{"formula": "reaction Ru(cymene)(chd)* → Ru(chd)* + cymene* on Ru(10-11)", "case": "chd: 1,3-cyclohexadiene, cymene: p-cymene", "xc": "optB88-vdW//rev-vdW-DF2", "remark": "the same calculation in rev-vdW-DF2 missed its lab check; the program warned about an electronic state; the path may rise further; only an estimate, as no saddle converged", "activation barrier relative to the adsorbed reactant [eV]": 1.25, "E_TS − E(gas-phase reactant) [eV]": -0.69}
{"formula": "decomposition of surface-bound CCHCHCHCC to surface-bound CCCHCHCC and hydrogen adatom on Ir(100)", "xc": "optB88-vdW//rev-vdW-DF2", "remark": "the same calculation in rev-vdW-DF2 missed its lab check", "activation barrier relative to the adsorbed reactant [eV]": 0.53}
{"formula": "reaction Rh(MeCp)(chd)* → Rh(chd)* + (MeCp)* on Rh(111) precovered with 1.3 (MeCp) per nm²", "case": "1.57 nm² cell, chd: 1,3-cyclohexadiene", "xc": "RPBE//rev-vdW-DF2", "remark": "the saddle is mainly another motion than the bond's breaking; the reactant is unbound in this method, so this means little", "activation barrier relative to the adsorbed reactant [eV]": 1.03}
{"formula": "elementary step *SiFN(CH3)2 → *SiN(CH3)2 + *F on tetragonal-phase MoSi2(110) with mixed Mo/Si termination", "xc": "rev-vdW-DF2", "remark": "this method missed its lab check", "activation barrier relative to the adsorbed reactant [eV]": 0.80}